Calculated properties

Ni2AsSe2, 2D slab, two layers, turned 180°, Se over Se | r2SCAN+D3(BJ) | electronic density of states near the Fermi level (within about 0.2 eV): 0.470 states/eV per atom | binding energy per unit area between the two layers: 0.357 J m-2